Calculated properties

a Ga vacancy with added 2 H near the interface of Al2SiO5 on GaN(0001), 3.5 Å into the GaN from interface 1, the Ga face, (0001), of GaN against Al2SiO5
functional: HSE06 hybrid DFT
remark: one site in one model; the defect moves or rebonds away from this site; includes a wider rearrangement of the stack; an unsure charge correction; not checked against measurements
binding energy (positive if bound) relative to 2 separate atoms of interstitial H 5.1 Å into the GaN (Fermi level at the VBM of GaN): 1.78 eV